* PAsO4 [Pnma, orthorhombic], sheet, N = 2 layers: rev-vdW-DF2 (remark: doubtful) hole effective mass m_h* harmonically averaged over directions 5.082 mₑ
* In2ScGaO6 [R3, rhombohedral]: PBEsol hole effective mass m_h* harmonically averaged over directions 1.877 mₑ, Voigt–Reuss–Hill shear modulus 74.99 GPa, Young's modulus E in the Hill approximation 197.4 GPa, frequency of the highest optical mode at Γ in the computed cell 632.5 cm⁻¹, enthalpy of mixing ΔH_mix from the R3c end members InScO3 and InGaO3 2.876 meV/atom, Poisson's ratio from the Hill-averaged bulk and shear moduli 0.316
* Cr2CN [P-3m1, trigonal]: r2SCAN density of electronic states g(E) within roughly 0.2 eV on either side of the Fermi level 0.637 states/eV per atom, spin polarization near the Fermi level 54.37 %, largest single-site spin moment (m_max) 2.272 μ_B
* Y2PtZn [P4/mmm], (110) surface, 5.0 Å film: r2SCAN work function 3.33 eV
* cubic sodium bismuthide, (110) slab, 5.4 Å slab: rev-vdW-DF2 (remark: doubtful: it includes the strain energy of another functional's geometry) surface energy per unit area 0.35 J/m²
* HfTi2Si3C6 [P31m, trigonal]: r2SCAN a-axis lattice constant 5.675 angstrom, lattice parameter c 5.207 angstrom
* Si2GeSn [R3m, rhombohedral], (11-20) slab, 10.3-Å-thick slab passivated with hydrogen: PBE IP 4.54 eV
* GeSiO4 [P2_1, monoclinic], (001) slab, 7.0 Å slab: PBE+D3(BJ) theoretical bandgap energy 2.94 eV
* WMo3Se3Te5 [P3m1, trigonal], neutral molybdenum antisite on the selenium site (site 2 of 3), 36-atom cell, μ_i = μ_i(pure element): MACE-MPA-0 (machine-learned potential) (remark: doubtful: it includes the strain energy of another functional's geometry) energy of formation 3.92 eV
* NbWS4 [Pm], sheet, 1 layer: PBE+D3(BJ) energy of cleavage 0.61 J/m²
* Hf3TiNb2N6 [C2/m, monoclinic]: PET-OMAD-S (machine-learned potential) Voigt–Reuss–Hill shear modulus 147.2 GPa, Young's modulus E in the Hill approximation 370.8 GPa, Poisson's ratio from the Hill-averaged bulk and shear moduli 0.260, longitudinal sound velocity v_l (polycrystalline) 6.431 km s⁻¹, speed of sound (shear waves, polycrystal) 3.664 km s⁻¹, θ_D from elastic constants 549.0 K
* B2PN [Cm]: SevenNet-0+D3(BJ) (machine-learned potential) formation energy -0.37 eV atom⁻¹
* AlIn3N4 [P-43m]: PET-OMat-S (machine-learned potential) Voigt–Reuss–Hill shear modulus 69.88 GPa, Young's modulus E in the Hill approximation 178.7 GPa, frequency of the highest optical mode at Γ in the computed cell 619.0 cm⁻¹, enthalpy of mixing ΔH_mix from the F-43m end members InN and AlN 37.27 meV/atom, Poisson's ratio from the Hill-averaged bulk and shear moduli 0.279, theoretical Vickers hardness (H_v, empirical model) 10.55 GPa
* D022-TiGa3 [I4/mmm], (100) surface, 7.6 Å film: PBEsol work function 4.46 eV
* La6GaAs [P4/mmm, tetragonal], silicon dopant on an arsenic site, substituted fraction x = 1/4: PBE density of electronic states g(E) within roughly 0.4 eV on either side of the Fermi level 1.188 states/eV per atom
* La2Ni2Pd2Zn3Ge3 [P-3m1, trigonal]: PBEsol theoretical bandgap energy 0.00 eV
* Sn3GeO4 [P21], sheet, 2 layers: rev-vdW-DF2 (remark: doubtful) IP 4.81 eV
* ZrTi2SnS8 [C2/m]: r2SCAN+rVV10 density of electronic states g(E) within roughly 0.4 eV on either side of the Fermi level 0.084 states/eV per atom
* Sb4Se3S3, sheet: LDA (remark: doubtful) CBM depth below vacuum 4.99 eV
* Co2GeSi [P2_1, monoclinic], (001) slab, 13.5 Å slab: LAK work function 4.52 eV
* A-type yttrium oxide [P-3m1, trigonal]: r2SCAN CBM effective mass 0.80 mₑ
* Fe2CoNi [I4/mmm, tetragonal]: SevenNet-l3i5 (machine-learned potential) single-crystal elastic constant C44 152.0 GPa, Poisson's ratio from the Hill-averaged bulk and shear moduli 0.329, longitudinal sound velocity v_l (polycrystalline) 5.729 km s⁻¹, speed of sound (shear waves, polycrystal) 2.894 km s⁻¹, θ_D from elastic constants 435.6 K
* MgCd2Cl6 [P-31m, trigonal], sheet, N = 2 layers: GLLB-SC CBM effective mass 0.51 mₑ
* ScInO3 [R3c, rhombohedral]: MACE-MPA-0 (machine-learned potential) single-crystal elastic constant C44 70.90 GPa, Poisson's ratio from the Hill-averaged bulk and shear moduli 0.308, longitudinal sound velocity v_l (polycrystalline) 6.857 km s⁻¹, speed of sound (shear waves, polycrystal) 3.614 km s⁻¹, θ_D from elastic constants 516.7 K
* marcasite iron ditelluride, (010) slab, 12.5 Å slab: RPBE (remark: doubtful) work function 4.62 eV
* In4AlP3As2 [R3m, rhombohedral], (11-20) slab, 4.2 Å slab: r2SCAN+rVV10 (remark: doubtful: it includes the strain energy of another functional's geometry) surface energy per unit area 0.64 J/m²
* WMoSi4 [Cmmm, orthorhombic], neutral silicon antisite on the molybdenum site, 36-atom cell, μ_i = μ_i(pure element): PBE energy of formation 5.19 eV
* B2 CoFe, (110) slab, 7.9 Å slab: LDA work function 4.90 eV
* pyrite-type SiP2 [Pa-3]: optB86b-vdW density of electronic states g(E) within roughly 0.4 eV on either side of the Fermi level 0.130 states/eV per atom
* W2SSe3 [P3m1, trigonal], neutral sulfur antisite on the tungsten site (next to 3 S and 3 Se), 24-atom cell, μ_i = μ_i(pure element): PBE (remark: doubtful: it includes the strain energy of another functional's geometry) energy of formation 5.91 eV
* Cd2SiMoO7 [Cm, monoclinic]: HSE06@PBE theoretical widest gap in the density of states around E_F 4.153 eV, theoretical energy of the lowest unoccupied state relative to the highest occupied state 4.153 eV
* Hf3Ta5C5 [Cm]: MACE-MPA-0 (machine-learned potential) K_0 226 GPa